Calculated properties

monoclinic HgAu2GeTe3Se (Cm, no. 8) | r2SCAN+rVV10 | calculated density 8.04 g/cm^3 | formation energy ΔEcp relative to the most competing phases 99 meV/atom | energy of cohesion 2.87 eV atom⁻¹
antiperovskite Mg3AsN | r2SCAN | calculated density 3.60 g/cm^3 | formation energy ΔEcp relative to the most competing phases -32 meV/atom